Computed values

| Crystal | Functional | Remark | Energy of reaction with all species adsorbed separately [eV] |
|---|---|---|---|
| dissociation of adsorbed CH3NCH into adsorbed CH3N and CH on the Si-terminated NbSi2(10-12) surface | RPBE//rev-vdW-DF2 | not checked against measurements | -0.94 |